Compound & Space group & Method & Remark & Result \\
\hline
MoCuNi2 & I4/mmm & PBEsol & without LO-TO splitting & highest-frequency Γ mode without LO–TO splitting 267 cm⁻¹ \\
NiNb2O6 & C2/m & PET-OMat-S (machine-learned potential) & - & G$_{Hill}$ 27.04 GPa; Young's modulus (Voigt–Reuss–Hill average) 74.75 GPa; Poisson's ratio from the Hill-averaged bulk and shear moduli 0.382; longitudinal sound velocity v$_l$ (polycrystalline) 5.356 km s⁻¹; polycrystalline transverse sound velocity 2.341 km s⁻¹; θ$_D$^el 337.0 K \\